According to r²SCAN, Ba4YNb3O12 (space group Im-3m) has a plasma energy ħω_p of 2.23 eV, a √⟨v_F²⟩ of 2.99 ×10⁵ m/s, a λ × ρ0 of 31.3 ×10⁻¹⁶ Ω m² and a current spin polarisation P of 63 %.